Calculated properties

## ordered Ga₀.₈₇₅Al₀.₁₂₅P₀.₃₇₅As₀.₆₂₅ (No. 8), (001) in-plane biaxial strain of +1.6%
GFN1-xTB (tight binding) results
average volume per atom: 23.5 Å^3/atom